| crystal | symmetry | case | method | result |
|---|---|---|---|---|
| CdPbAsSb | Cc, no. 9 | - | SevenNet-0 (machine-learned potential) | formation energy 0.03 eV per atom |
| Ni2Sn | P4/nmm | - | hybrid DFT (HSE06) | calculated band gap 0.00 eV |
| La4Au2O | I4/mmm, no. 139 | - | hybrid DFT (HSE06) | volume 27.1 Å³ per atom |
| CsRb2Au3P2 | R-3m, no. 166 | - | hybrid DFT (HSE06) | mean electron effective mass 0.34 electron masses |
| Si4GeSn3 | Pmm2 | at 0.5 GPa | DFT (r2SCAN) | lattice constant a 4.160 Å; lattice constant b 8.230 Å; lattice constant c 5.915 Å; density 4.437 g/cm³; mean distance to the nearest neighbour 2.483 Å; shortest distance from Ge to its first shell of neighbours 2.461 Å |
| BeCdPb2P4 | I-4 | on the lattice of BeCdSn2P4 | PBE0 | calculated smallest direct gap 1.256 eV |
| LaAu3B | Pm-3m | - | DFT (r2SCAN) | density 12.83 g/cm³; mean distance to the nearest neighbour 2.478 Å; lattice constant a 4.576 Å; mean distance from the Au site to its 2 nearest neighbours 2.288 Å |
| Mg3Zn4S5Se2 | R3m, no. 160 | +3.6% shear strain between [0001] and [11-20] | optB86b-vdW | calculated smallest direct gap 1.780 eV |
| CaCo2P2 | I4/mmm, no. 139 | - | PBEsol+SOC | net magnetic moment 0.23 μB per atom |
| cristobalite-like BPO4 | - | - | DFT (LDA) | calculated smallest direct gap 7.784 eV |
| SnPtO4 | I41md | - | DFT (PBEsol) | volume 11.5 Å³ per atom |
| Al3P2As | Imm2, no. 44 | +0.8% biaxial strain in the (001) plane | DFT (r2SCAN) | lowest optical phonon at the zone centre (negative if imaginary) 121.4 cm⁻¹; mean lattice thermal conductivity at 300 K 50.70 W/(m K); mean lattice thermal conductivity at 300 K with a single isotope of each element 50.70 W/(m K) |